MACE-MPA-0 (machine-learned potential) gives TiMoCN (P3m1) an atomic volume of 10.2 Å³ per atom.
PBE predicts that ferroelectric LiNbO₃ has a G_Hill of 41.20 GPa, a Hill-averaged Young's modulus of 108.9 GPa, a C11 of 174.3 GPa, a C12 of 63.58 GPa, a C13 of 57.70 GPa and a C33 of 208.3 GPa. In the lab, it shows a shear modulus of 68 GPa, a Young's modulus of 170 GPa, a C11 of 201.6 GPa (trigonal, single crystal, 293 K, ultrasonic), a C12 of 53 GPa (single crystal, constant field), a C13 of 75 GPa (single crystal, constant field) and a C33 of 245 GPa (trigonal, single crystal, 298 K).
PBE gives Pd on the Au site (PdAu) in B2 MgAu (substituted fraction x = 1/16) a density of states N(E) averaged over approximately E_F ± 0.4 eV of 0.282 states/eV per atom.
GLLB-SC gives a two-dimensional crystal of SbPO₄ a m_e* of 5.35 mₑ.